Calculations on anatase-type zirconium(IV) oxide(110) surface (film 7.1 angstroms in thickness) with HSE06@PBE yield an E_vac − E_VBM of 7.12 eV.
With LAK, we obtain for a (110)-oriented film of YScInN3 (approximately 10 Å thick, with La on the outermost Y sites) an E_vac − E_VBM of 3.03 eV.
Calculations on the (010) surface of HfZrO4 [Pc] (15.1 Å film) with HSE06@PBE yield an E_vac − E_VBM of 8.21 eV.
With PBE+D3(BJ), we obtain for matlockite-type BaFI(100) surface (film 4.6 angstroms in thickness) an E_vac − E_VBM of 6.39 eV.
Calculations on a (0001)-oriented film of Y2O3 (yttrium sesquioxide) (approximately 10 Å thick, with Ga on the outermost Y sites) with HSE06@PBE yield an E_vac − E_VBM of 7.64 eV.
With DFT-r2SCAN, we obtain for ordered GeS0.2Te0.8(010) surface [Cm, No. 8] (film 6.1 angstroms in thickness) an E_vac − E_VBM of 4.76 eV.
Calculations on a sheet of ZrNCl [R-3m] (1 layer) with vdW-DF-cx yield an E_vac − E_VBM of 6.71 eV.
With DFT (LDA), we obtain for the (10-10) surface of wurtzite ZnS [P63mc] (6.5 Å film) an E_vac − E_VBM of 6.08 eV. In the lab, ZnS (phase not stated) shows an ionisation energy of 7.5 eV (photothreshold).
With DFT (LDA), we obtain for a two-dimensional crystal of InS (indium(II) sulfide) [P63/mmc, No. 194] (1 monolayer) an E_vac − E_VBM of 6.56 eV.
Calculations on the (110) surface of BeZnO2 [I-42d] (6.1 Å film) with HSE06@PBE yield an E_vac − E_VBM of 7.66 eV.
Calculations on α-HAlO2(110) surface (film 4.1 angstroms in thickness) with DFT-HSE06 yield an E_vac − E_VBM of 7.83 eV.
With HSE06@PBE, we obtain for Ga2AlAs3(010) surface [Cm, No. 8] (film 6.0 angstroms in thickness) an E_vac − E_VBM of 5.42 eV.
Calculations on a two-dimensional crystal of BiInSe3 [C2/m, No. 12] (2-layer-thick film) with r2SCAN+D3(BJ) yield an E_vac − E_VBM of 5.91 eV.
Calculations on ordered In0.5Al0.5P(11-20) surface [P3m1, No. 156] (film 6.0 angstroms in thickness) with DFT-HSE06 yield an E_vac − E_VBM of 6.02 eV.
With DFT-r2SCAN, we obtain for InGaAlP3(110) surface [C2221, No. 20] (film 15.9 angstroms in thickness) an E_vac − E_VBM of 5.20 eV.
With rVV10, we obtain for a sheet of WMoO6 [Pm] (1 layer) (remark: doubtful) an E_vac − E_VBM of 8.24 eV.
With vdW-DF-cx, we obtain for a sheet of HfSnS3Se [Cm] (2 layers) (remark: doubtful) an E_vac − E_VBM of 6.31 eV.
Calculations on the (11-20) surface of GaAlN2 [P3m1] (4.7 Å film) with DFT-PBEsol yield an E_vac − E_VBM of 5.52 eV.
With DFT-PBEsol, we obtain for a (110)-oriented film of AlN (aluminium nitride) (approximately 11 Å thick, with Sc on the outermost Al sites) an E_vac − E_VBM of 3.48 eV.
Calculations on the (100) surface of Li3PS4 [I-42m] (5.5 Å film) with r2SCAN+rVV10 yield an E_vac − E_VBM of 5.97 eV.
With DFT-PBEsol, we obtain for the (010) surface of La2OS2 [Pnma] (6.1 Å film) an E_vac − E_VBM of 4.87 eV.
Calculations on Na2LiN3O6(010) surface [Imm2, No. 44] (film 15.4 angstroms in thickness) with PBE+D4 yield an E_vac − E_VBM of 5.03 eV.
Calculations on Ga4P2AsSb(010) surface [Cm, No. 8] (film 6.0 angstroms in thickness) with DFT (LDA) yield an E_vac − E_VBM of 5.19 eV.
Calculations on a two-dimensional crystal of ordered Mg0.5Cd0.5Cl2 with HSE03 yield an E_vac − E_VBM of 8.75 eV.